{"compound": "silver zinc titanium oxide (Ag2ZnTiO4)", "space_group": "No. 164", "method": "MACE-MPA-0 (machine-learned potential)", "energy of formation [eV per atom]": -1.43}
{"compound": "CaGe2", "space_group": "Cmmm", "method": "MACE-MPA-0 (machine-learned potential)", "remark": "doubtful: it relaxed to a cell whose proportions differ from the given one's by over 8%", "energy of formation [eV per atom]": -0.39}
{"compound": "calcium hafnium ruthenium oxide (Ca2HfRuO6)", "space_group": "No. 12", "method": "TPSS", "remark": "doubtful: it includes the strain energy of another functional's geometry", "energy of formation [eV per atom]": -2.63}
{"compound": "Ga3AsSb2", "space_group": "No. 119", "method": "PBE+D3", "energy of formation [eV per atom]": -0.21}
{"compound": "Li-In compound LiIn7", "space_group": "No. 187", "method": "PBE", "remark": "doubtful: it includes the strain energy of another functional's geometry", "energy of formation [eV per atom]": -0.03}
{"compound": "Au-Ag-In compound AuAg2In2", "space_group": "No. 41", "method": "r2SCAN", "remark": "doubtful: it includes the strain energy of another functional's geometry", "energy of formation [eV per atom]": 0.01}
{"compound": "mercury lead sulfide (HgPbS2)", "space_group": "No. 187", "method": "r2SCAN+rVV10", "remark": "doubtful: it includes the strain energy of another functional's geometry", "energy of formation [eV per atom]": -0.20}
{"compound": "Ge3C2", "space_group": "No. 44", "method": "r2SCAN+rVV10", "remark": "doubtful: it includes the strain energy of another functional's geometry", "energy of formation [eV per atom]": 0.75}
{"compound": "Ni3Cu3Sn2", "space_group": "Pmm2", "method": "PET-OMat-S (machine-learned potential)", "energy of formation [eV per atom]": -0.08}
{"compound": "Ga2TeS", "space_group": "R-3m", "method": "LDA", "remark": "doubtful: it includes the strain energy of another functional's geometry", "energy of formation [eV per atom]": -0.36}
{"compound": "CdSbSnBr", "space_group": "Pmmn", "method": "r2SCAN", "remark": "doubtful: it includes the strain energy of another functional's geometry", "energy of formation [eV per atom]": -0.25}
{"compound": "zirconium germanide (ZrGe)", "space_group": "No. 225", "method": "PET-OMat-S (machine-learned potential)", "energy of formation [eV per atom]": -0.75}
{"compound": "MoSeTe", "space_group": "No. 164", "method": "PBE", "remark": "doubtful: it includes the strain energy of another functional's geometry", "energy of formation [eV per atom]": -0.37}
{"compound": "TiB12C2", "space_group": "No. 166", "method": "PET-OMAD-S (machine-learned potential)", "energy of formation [eV per atom]": -0.07}
{"compound": "BaNi2GeIn", "space_group": "No. 107", "method": "PET-OMat-S (machine-learned potential)", "energy of formation [eV per atom]": -0.31}
{"compound": "barium lead titanium oxide (BaPbTi2O6)", "space_group": "No. 25", "method": "PBE", "energy of formation [eV per atom]": -2.73}
{"compound": "tin nitride (Sn3N4)", "space_group": "No. 173", "method": "PET-OMAD-S (machine-learned potential)", "energy of formation [eV per atom]": 0.20}
{"compound": "Sn3C2Ge", "space_group": "No. 36", "method": "revPBE+D3(BJ)", "remark": "doubtful: it includes the strain energy of another functional's geometry", "energy of formation [eV per atom]": 0.62}
{"compound": "lead aluminum hafnium oxide (PbAl2HfO6)", "space_group": "No. 123", "method": "MS2", "remark": "doubtful: it includes the strain energy of another functional's geometry", "energy of formation [eV per atom]": -2.51}
{"compound": "hafnium titanium tantalum nitride (HfTi2Ta3N6)", "space_group": "No. 25", "method": "PBE", "energy of formation [eV per atom]": -1.29}
{"compound": "indium gallium aluminum phosphide (In2Ga3AlP6)", "space_group": "No. 8", "method": "PET-OMat-S (machine-learned potential)", "energy of formation [eV per atom]": -0.38}
{"compound": "SiSn", "space_group": "No. 225", "method": "PBE+SOC", "remark": "doubtful: it includes the strain energy of another functional's geometry", "energy of formation [eV per atom]": 0.36}
{"compound": "hafnium tungsten oxide (HfWO4)", "space_group": "No. 123", "method": "PBE", "remark": "doubtful: it includes the strain energy of another functional's geometry", "energy of formation [eV per atom]": -2.34}
{"compound": "Cs4WSeO6", "space_group": "No. 143", "method": "r2SCAN", "remark": "doubtful: it includes the strain energy of another functional's geometry", "energy of formation [eV per atom]": -1.77}
{"compound": "cobalt telluride (Co2Te3)", "space_group": "No. 148", "method": "PBE+D2", "energy of formation [eV per atom]": -0.09}
{"compound": "Fe3PtNi3", "space_group": "R3m", "method": "PET-OMat-S (machine-learned potential)", "energy of formation [eV per atom]": 0.01}
{"compound": "CsBa2AsBr2", "space_group": "No. 187", "method": "PET-OMAD-S+D3(BJ) (machine-learned potential)", "energy of formation [eV per atom]": -1.73}
{"compound": "lanthanum chromium germanide (LaCrGe3)", "space_group": "No. 194", "system": "FM spin arrangement", "method": "r2SCAN", "remark": "doubtful: it includes the strain energy of another functional's geometry", "energy of formation [eV per atom]": -0.48}
{"compound": "zinc tin oxide (ZnSn2O3)", "system": "2D sheet", "method": "PBE", "energy of formation [eV per atom]": -1.16}
{"compound": "hafnium vanadium selenide (HfVSe4)", "space_group": "No. 7", "method": "LDA", "remark": "doubtful: it includes the strain energy of another functional's geometry", "energy of formation [eV per atom]": -0.86}
{"compound": "manganese bismuth telluride (MnBiTe3)", "space_group": "No. 12", "method": "rev-vdW-DF2", "energy of formation [eV per atom]": -0.09}
{"compound": "W2Se3Te", "space_group": "No. 156", "method": "rSCAN", "remark": "doubtful: it includes the strain energy of another functional's geometry", "energy of formation [eV per atom]": -0.44}